r²SCAN+rVV10 with dielectric-dependent hybrid r²SCAN band edges predicts that F-43m GaAs(100) on F-43m CuBr(100), fit 2 (remark: not checked against measurements) has a valence band step from the substrate to the film of 0.26 eV. Experimentally, the interface of GaAs with CuBr has a valence band offset of 0.85 eV (GaAs's edge is the higher, photoemission).